crystal  symmetry  functional  result
CaSc2TiO6  R3  DFT (r2SCAN)  volume per atom 11.8 Å^3/atom
Sc2HfZnN  P4/mmm  hybrid DFT (HSE06)  calculated band-gap energy 0.00 eV